First-principles data

Compound	Space group	Functional	Remark	ΔH_mix relative to CsF (Fm-3m) and CsCl (Fm-3m) [meV atom⁻¹]
tetragonal Cs2ClF	P4/mmm	r2SCAN	doubtful: the cell and its end members may not have kept one structure	101.5